Al₃GaN₄ in P4̄3m, cubic by a fit to the RPA's screening (on r2SCAN's bands) → inverse screening length 1.40 Å⁻¹